With r2SCAN+U, we obtain for ZnAlMoO4 (Cmcm) a zz component of the Zn electric-field-gradient tensor in its principal axis system of -8.07 ×10²¹ V/m², a η of the EFG at Zn of 0.96, an unsigned quadrupole coupling constant (QCC) of Zn of 23.8 MHz, a highest NQR transition frequency for Zn of 6.34 MHz, a zz component of the Al electric-field-gradient tensor in its principal axis system of 1.76 ×10²¹ V/m² and a η of the EFG at Al of 0.34.